DFT results

When Cd3ZnS2Se2 (space group Pm) (-1.2% biaxial strain in the (001) plane) is calculated with GGA-PBEsol, the maximum distance from S to its first-shell neighbors is 2.533 Å and the ε_zz (z normal to the (001) plane) is 1.031 %.

When WSSe (space group Cm, No. 8) (+3% [010] uniaxial strain) is calculated with PBE+D3(BJ), the maximum distance from S to its first-shell neighbors is 2.431 Å and the mean lateral strain ε_lat is -0.629 %.